Calculated properties

Crystal; Symmetry; Functional; Result
hexagonal V4AlSnC2; P-6m2, No. 187; DFT (r2SCAN); "mean atoms-in-molecules (AIM) charge on V 1.13 e; mean atoms-in-molecules (AIM) charge on Al -0.30 e; mean atoms-in-molecules (AIM) charge on Sn -0.61 e; mean atoms-in-molecules (AIM) charge on C -1.81 e"
trigonal Ba3GdFe2O9; P3m1, No. 156; r2SCAN+U; "mean atoms-in-molecules (AIM) charge on Ba 1.60 e; mean atoms-in-molecules (AIM) charge on Gd 2.09 e; mean atoms-in-molecules (AIM) charge on Fe 1.95 e; mean atoms-in-molecules (AIM) charge on O -1.20 e"
Cu2ZnMnS4; I-42m; DFT (r2SCAN); "mean atoms-in-molecules (AIM) charge on Cu 0.65 e; mean atoms-in-molecules (AIM) charge on Zn 0.95 e; mean atoms-in-molecules (AIM) charge on Mn 1.24 e; mean atoms-in-molecules (AIM) charge on S -0.87 e"
triclinic Li10ZnP4S16; P1, No. 1; DFT (r2SCAN); "mean atoms-in-molecules (AIM) charge on Li 0.89 e; mean atoms-in-molecules (AIM) charge on Zn 0.97 e; mean atoms-in-molecules (AIM) charge on P 1.62 e; mean atoms-in-molecules (AIM) charge on S -1.02 e"
cubic TiMoFe4; F-43m, No. 216; DFT (r2SCAN); "mean atoms-in-molecules (AIM) charge on Ti 1.40 e; mean atoms-in-molecules (AIM) charge on Mo -0.01 e; mean atoms-in-molecules (AIM) charge on Fe -0.35 e"
orthorhombic La2ZrO5; Pnma, No. 62; DFT (r2SCAN); "mean atoms-in-molecules (AIM) charge on La 2.15 e; mean atoms-in-molecules (AIM) charge on Zr 2.64 e; mean atoms-in-molecules (AIM) charge on O -1.39 e"
cubic MgHfNiRh; F-43m, No. 216; DFT (r2SCAN); "mean atoms-in-molecules (AIM) charge on Mg 1.58 e; mean atoms-in-molecules (AIM) charge on Hf 1.55 e; mean atoms-in-molecules (AIM) charge on Ni -1.15 e; mean atoms-in-molecules (AIM) charge on Rh -1.98 e"
YMoN3; Ama2; DFT (r2SCAN); "mean atoms-in-molecules (AIM) charge on Y 2.16 e; mean atoms-in-molecules (AIM) charge on Mo 2.28 e; mean atoms-in-molecules (AIM) charge on N -1.48 e"
orthorhombic BaSr2Al2Sn2; Immm, No. 71; DFT (r2SCAN); "mean atoms-in-molecules (AIM) charge on Ba 1.19 e; mean atoms-in-molecules (AIM) charge on Sr 1.35 e; mean atoms-in-molecules (AIM) charge on Al 0.09 e; mean atoms-in-molecules (AIM) charge on Sn -2.04 e"
monoclinic Ca6Pt3Ag; P2_1/m, No. 11; DFT (r2SCAN); "mean atoms-in-molecules (AIM) charge on Ca 1.30 e; mean atoms-in-molecules (AIM) charge on Pt -2.13 e; mean atoms-in-molecules (AIM) charge on Ag -1.42 e"
tetragonal CdGeN2; I-42d, No. 122; DFT (r2SCAN); "mean atoms-in-molecules (AIM) charge on Cd 1.05 e; mean atoms-in-molecules (AIM) charge on Ge 2.08 e; mean atoms-in-molecules (AIM) charge on N -1.57 e"
C8H21O4PS; P-1; r2SCAN+rVV10; "mean atoms-in-molecules (AIM) charge on C -0.36 e; mean atoms-in-molecules (AIM) charge on H 0.08 e; mean atoms-in-molecules (AIM) charge on P 2.74 e; mean atoms-in-molecules (AIM) charge on O -1.40 e; mean atoms-in-molecules (AIM) charge on S 4.01 e"